When CuAlGaS3Br [Cm] (+1.5% shear strain between [001] and [010]) is calculated with r2SCAN (remark: without LO-TO splitting), the highest Γ-point phonon frequency is 456 cm^-1.

We ran r2SCAN+D3(BJ)-ATM on Rb2CdF4 [I4/mmm] (under biaxial strain of +1.6% in the (001) plane) (remark: without LO-TO splitting) and found that its highest Γ-point phonon frequency is 396 cm^-1.